First-principles data

Crystal, Symmetry, Theory, Volume [Å³ per atom]
HfSeS4, P-1, r²SCAN+D3(BJ), 21.9